the magnesium nickel titanium oxide MgNiTi2O6 in R3 was studied in PBE, where its largest spin moment on one atom equals 1.591 μB. In experiments on SiC (phase not stated), the mean surface energy is 2.8 J/m² (ceramic). The (11-20) surface of SiC in R-3m (13.9 Å film) was studied in r²SCAN, where its surface energy equals 2.74 J/m².